Calculations on PbBi2ZrO6 in R3, rhombohedral with DFT-PBEsol yield a formation energy of -1.82 eV/atom.

With DFT-r2SCAN, we obtain for AlFeB2O6 in R-3, rhombohedral (remark: not the ground state) a formation energy of -2.53 eV/atom.

Calculations on AlGa3P2AsSb in Pmm2, orthorhombic with DFT-HSE06 yield a formation energy of -0.44 eV/atom.

With SCAN, we obtain for tetragonal barium lead oxide in I4/mcm, tetragonal (remark: doubtful: it includes the strain energy of another functional's geometry) a formation energy of -1.92 eV/atom.

With PET-OMAD-S (machine-learned potential), we obtain for LaSc2AlN4 in R3m, rhombohedral a formation energy of -1.50 eV/atom.

Calculations on Na2AlGaS4 in I-4, tetragonal with AM05 yield a formation energy of -1.03 eV/atom.

Calculations on Mg2ScWS3O3 in P1 with r²SCAN+D3(BJ)-ATM yield a formation energy of -2.04 eV/atom.

Calculations on NbMoSi in P-62m, hexagonal with DFT-PBEsol yield a formation energy of -0.60 eV/atom.

With DFT (LDA), we obtain for VSiC2 in Pmn21, orthorhombic (remark: doubtful: it includes the strain energy of another functional's geometry) a formation energy of 0.13 eV/atom.

With DFT-PBEsol, we obtain for Sn2Sb2Te5 in P-3m1, trigonal (remark: doubtful: it includes the strain energy of another functional's geometry) a formation energy of -0.20 eV/atom.

Calculations on Sn5Se3Te2 in Immm, orthorhombic with PET-OMat-S (machine-learned potential) yield a formation energy of -0.37 eV/atom.

With DFT-PBEsol, we obtain for RhCo5 in P4/mmm, tetragonal a formation energy of 0.06 eV/atom.

With r²SCAN+SOC, we obtain for Li2ThPbSe4 in P2/m a formation energy of -1.41 eV/atom.

Calculations on ZrTi2Ag3Zn3In3 in Cmm2, orthorhombic with DFT-HSE06 yield a formation energy of -0.16 eV/atom.

Calculations on Ti2B in R-3m, rhombohedral with PET-OMat-S (machine-learned potential) yield a formation energy of -0.25 eV/atom.

Calculations on HfAu2 in I4/mmm, tetragonal with DFT-HSE06 (remark: doubtful: it includes the strain energy of another functional's geometry) yield a formation energy of -0.57 eV/atom.